Computed values

AlN (space group P6_3mc, hexagonal), wurtzite, [0001] tension under constant 2 GPa hydrostatic tensile stress, other stress components relaxed, stress and strain relative to the hydrostatic state by DFT (r2SCAN) => ΔH at tensile strain ε = 1% 1.1 meV atom⁻¹, ΔH at tensile strain ε = 2.5% 7.1 meV atom⁻¹, ΔH at tensile strain ε = 5% 28.7 meV atom⁻¹, ΔH at tensile strain ε = 7.5% 64.1 meV atom⁻¹, ΔH at tensile strain ε = 10% 111.7 meV atom⁻¹, ΔH at tensile strain ε = 12.5% 169.0 meV atom⁻¹
CF2 on the bare (101) surface of anatase TiO2, molecularly adsorbed at 0.86 per nm² by r²SCAN+rVV10 (remark: not checked against measurements; at best metastable, as a reacted form is lower in r2SCAN+rVV10) => E_ads (negative for stable adsorption) -1.61 eV
L12 Al3Sc, Al-on-Sc antisite defect by DFT-PBEsol (remark: not checked against measurements) => ΔEf at a hydrostatic volume change ΔV/V0 = -1.5% 6 meV, ΔEf at a hydrostatic volume change ΔV/V0 = +1.5% -8 meV, change in defect formation energy at -2% biaxial strain in the (001) plane -1 meV, change in defect formation energy at +2% biaxial strain in the (001) plane -25 meV, ΔEf at -1% strain under uniaxial stress along [100] 1 meV, ΔEf at +1% strain under uniaxial stress along [100] -4 meV
Ge-alloyed anatase TiO2 with 1 Ge on the Ti sublattice per 8 formula units, P-42m, cell relaxed at zero pressure, axes as in ideal anatase with a ≤ b by r²SCAN+rVV10 (remark: this method missed its lab check) => frequency of the a-polarised soft phonon 186 cm-1, soft phonon frequency for polarization along b 186 cm-1, soft-mode wavenumber along c 348 cm-1, soft-mode dielectric strength normalised to the sum over all polar phonons (E ∥ a) 0.11, fraction of the b-axis ionic permittivity due to the soft mode 0.11, fractional soft-mode contribution to ε_ion along c 0.51
amorphous InGaZnO_x (In/Ga/Zn molar ratio 2/2/1), O atom (bonded to 1 In, 1 Ga and 1 Zn; 3.80 Å from the defect) at interstitial H (charge -1; as a hydroxyl; nearest metals Ga at 2.4 Å, In at 2.6 Å, In at 2.6 Å, In at 2.6 Å and In at 2.9 Å) by DFT (r2SCAN) (remark: not checked against measurements; a learned potential made the glass; it may ionize in a larger cell; metals trap two of the electrons, and in HSE06 such forms are almost never as stable as charge +1; without the cell's charged background, about 0.2 eV higher per unit of positive charge; with the core hole its sign may differ) => initial-state ΔBE(O 1s) vs. the O mean in the defect-free film -0.05 eV, change in the atom's initial-state O 1s binding energy on introducing the defect -0.02 eV
pair of neutral Mg and Sr atoms in vacuum, lowest electronic state found, unrestricted calculation by scalar-relativistic r²SCAN => spin-squared expectation value ⟨S²⟩ at 0.5 Å 0.00, spin-squared expectation value ⟨S²⟩ at 0.6 Å 2.00, spin-squared expectation value ⟨S²⟩ at 0.7 Å 1.00, spin-squared expectation value ⟨S²⟩ at 0.8 Å 1.00, spin-squared expectation value ⟨S²⟩ at 0.9 Å 1.00, spin-squared expectation value ⟨S²⟩ at 1 Å 1.00
hydrogen-terminated Si(001)-2×1 surface, reaction SiH4(g) + H* → SiH3* + H2(g) (exchange with a surface group; the molecule's Si atom gives one of its own H atoms to the leaving group, and takes the surface's) at a surface Si atom, 2.36 nm² surface cell by ωB97M-V//r²SCAN+rVV10 with a CCSD(T) cluster correction (remark: not checked against measurements) => binding energy before reaction (negative if bound) -0.26 eV, reaction energy from separated reactants to separated products -0.14 eV, ΔE_rxn from the separated reactants to the adsorbed products, prior to desorption -0.18 eV, E_des of the gaseous product 0.04 eV
substitutional C on one Si site 2.7 Å below the Si-terminated IrSi(011) surface, shortest axis b, longest axis c, carbon relaxes out of the lattice site by r²SCAN+rVV10 on rescaled rev-vdW-DF2 geometries (remark: the same calculation in rev-vdW-DF2 missed its lab check on pure metals) => C-on-Si formation energy E_form (chemical potentials: gas-phase CH4 − 2 H2 for C, elemental solid for Si) 4.71 eV, E_seg (vs. equivalent site 4.5 Å deep, negative when this site is preferred) -0.72 eV
LuRu (space group Pm-3m, cubic) by LAK (remark: not checked against measurements) => ballistic-limit conductance per cross-sectional area, current crossing the (001) plane 0.941 ×10¹⁵ S/m², ballistic-limit conductance per cross-sectional area, current crossing the (110) plane 1.05 ×10¹⁵ S/m², ballistic-limit conductance per cross-sectional area, current crossing the (111) plane 1.07 ×10¹⁵ S/m², orientation-averaged ballistic conductance per unit area 1.03 ×10¹⁵ S/m²
SiH3SiH2 adsorbed on Si-terminated tetragonal MoSi2(112) by rev-vdW-DF2 => net Bader charge of the adsorbate 0.02 e, ΔΦ_ads at an area of 1.24 nm² per adsorbate 0.02 eV, maximum harmonic vibrational wavenumber of the adsorbate 2145 cm-1
180° domain wall on (100) in polar orthorhombic (Pca21) ZrO2, with the tetragonal pattern kept and the polar layers in register by r²SCAN+rVV10 (remark: not checked against measurements) => domain wall formation energy (DWE) 214.7 mJ/m², domain-wall propagation barrier for one step of the whole wall, O crossing the cation plane 845.0 mJ/m², polarization jump across the wall, with O passing through the cation plane 132.8 μC/cm², expansion across the domain wall 2 pm
α-cristobalite SiO2(101) surface with 4.9 single silanol groups per nm², C atom (in C8H19HfN2; bonded to H, N, C and Hf) of the adsorbed product of the step O-Hf(NEt2)3* → O-Hf(NEt2)(NEtCHMe)* + HNEt2 (earlier: Hf(NEt2)4 binds at O-H and loses NEt2 as HNEt2), adsorbed at a surface density of 0.61 × 10¹⁴ per cm² by r²SCAN+rVV10 (remark: the product may have lower forms) => interatomic distance between bonded C and H atoms 1.10 Å, interatomic distance between bonded C and N atoms 1.47 Å, d(C–C) 1.52 Å, interatomic distance between bonded C and Hf atoms 2.19 Å, vertical offset Δz from the highest non-H atom of the pre-adsorption surface 2.7 Å
first transition state in the aqueous cleavage of the Si-O bond of Si(OH)2-O in the ring Si(OH)2O(SiH2O) (a cluster model of strained SiO2) by H3PO4, 3 further explicit waters, etchant at 1 mol/L, associative path; at this point: Si-O forms by B3LYP-D4/C-PCM => r(Si–O_leaving) 1.703 Å, magnitude of the imaginary vibrational frequency 87 cm-1, length of the partially formed Si-O bond 2.360 Å, ∠(incoming group···central atom–leaving group) 82 °
oxygen vacancy in amorphous In–Ga–Zn–O (In:Ga:Zn = 1:4:1), N = 174 atoms, sample 6 by r²SCAN + transition-state theory (remark: a learned potential made the glass; not checked against measurements) => base-10 logarithm of the defect diffusivity in cm²/s at 100 °C in the +2 charge state -22.5, base-10 logarithm of the defect diffusivity in cm²/s at 200 °C in the +2 charge state -18.1, base-10 logarithm of the defect diffusivity in cm²/s at 300 °C in the +2 charge state -15.3, base-10 logarithm of the defect diffusivity in cm²/s at 400 °C in the +2 charge state -13.3
H interstitial in amorphous In-Ga-Zn-O (In:Ga:Zn = 1:2:1), charge: +1, geometry: hydroxyl, O–Ga: 1.94 Å, O–In: 2.13 Å, H to next O: 1.76 Å by DFT (r2SCAN) (remark: a learned potential made the glass; this method's wavenumbers just missed their lab check) => harmonic O–H stretch wavenumber 3460 cm-1, O-H bond length 0.977 Å, Bader charge on H 0.60 e
Ga/Sb co-substituted anatase TiO2 with 2 Ga and 2 Sb on the Ti sublattice per 8 f.u., most favorable arrangement found, P2 symmetry, no external stress, a ≤ b in the ideal anatase frame by DFT-PBEsol (remark: not checked against measurements; includes local shifts around the defects) => polar displacement parallel to a averaged over titanium sites 0.030 Å, average polar shift of Ti in the b direction 0.030 Å, mean Ti polar displacement ⟨uc⟩ 0.000 Å, P_ionic from formal oxidation states 1.8 μC/cm²